| formula | space group | case | functional | remark | surface energy γ [J m-2] |
|---|---|---|---|---|---|
| trigonal InMnCsCl6 (11-20) surface | P312 | 6.5 Å thick film | PET-OMat-S (machine-learned potential) | - | 0.09 |
| monoclinic La6NO5 (010) surface | C2/m | 5.4 Å thick film | BEEF-vdW | doubtful: it includes the strain energy of another functional's geometry | 1.21 |
| orthorhombic Sn2Ni (010) surface | Pnma | 8.0 Å thick film | HISS | doubtful: it includes the strain energy of another functional's geometry | 0.87 |
| CoPt3Ni3 | Imm2 | (010) surface, 7.2 Å film | r2SCAN | - | 2.20 |
| D024 Pt3Ti (0001) surface | P6_3/mmc | 11.2 Å thick film | vdW-DF3-opt1 | doubtful: it includes the strain energy of another functional's geometry | 2.18 |
| tetragonal NiPdCo2 (100) surface | I-4m2 | 7.3 Å thick film | PBEsol | - | 2.46 |
| orthorhombic CuAgCs2O4 (010) surface | Amm2 | 10.4 Å thick film | HISS | doubtful: it includes the strain energy of another functional's geometry | 0.16 |
| monoclinic Au2Rb4O (010) surface | C2/m | 10.8 Å thick film | HSE06 | - | 0.17 |
| orthorhombic TlRbCsSb (010) surface | Imm2 | 6.2 Å thick film | optB88-vdW | doubtful: it includes the strain energy of another functional's geometry | 0.23 |
| orthorhombic Mo5WNb6 (001) surface | Immm | 6.8 Å thick film | BEEF-vdW | doubtful: it includes the strain energy of another functional's geometry | 2.77 |
| tetragonal MgBa (110) surface | P4/mmm | 12.2 Å thick film | r2SCAN | - | 0.43 |
| rhombohedral Al4Cu2Fe (0001) surface | R-3m | 13.2 Å thick film | PBEsol | - | 1.58 |
| Sc5Bi4Se | I4/mmm | (110) surface, 11.7 Å film | PBEsol | - | 0.49 |
| monoclinic GeTe2 (001) surface | C2/c | 11.5 Å thick film | PBEsol | - | 0.37 |
| tetragonal SnY5S4 (110) surface | I4/m | 12.5 Å thick film | r²SCAN+D3(BJ)-ATM | - | 1.10 |
| cubic CuBaAs (001) surface | P2_13 | 9.9 Å thick film | r2SCAN | - | 0.64 |